Crystal, Space group, System, Theory, Remark, γ_surf [J m-2]
ordered PtGe0.5Si0.5(100) slab, "Pmn2_1, #31", 5.4 Å thick, DFT-PBE, doubtful: it includes the strain energy of another functional's geometry, 1.40